Computed values

Calculations on Ag3ZnO2 (space group Pmm2) with r2SCAN yield a net magnetic moment μ of 0.00 Bohr magnetons per atom.

With r²SCAN+rVV10, we obtain for Au₂O₃Se₃S (space group #1) a V/N of 19.5 A^3/atom.

Calculations on CoNi2 (space group Pnma) (double counting: fixed, kelvin: 600) with PBEsol+DMFT at 600 K with a fixed double counting yield a spectral weight on magnetic ions normalised to the total at the poorer edge of the DMFT energy gap, assigned 0 if there is no gap or a broad band sets it of 0.00 %.

Calculations on Ni2Au2Se5 (space group P21/m) with r²SCAN+rVV10 yield a V/N of 20.3 A^3/atom.

With r²SCAN+U, we obtain for Fe10V9O30 (space group P1) a V/N of 10.3 A^3/atom.

Calculations on AgFe2OF5 (space group Pmma) with r²SCAN+U, by a search for non-collinear orders yield a total magnetic moment allowing for noncollinear order of 0.00 μB per formula unit.

Calculations on Ag₃Ge₂ (silver germanide) (space group #51) with r2SCAN yield an E_f of 0.09 eV atom⁻¹.

Calculations on MgCu₂Ag intermetallic (space group #143) with r2SCAN yield a calculated density of 7.19 g/cm3, an energy relative to competing phases of 27 meV per atom, an E_coh of 3.17 eV atom⁻¹ and a DOS at E_F of 0.34 per eV per atom.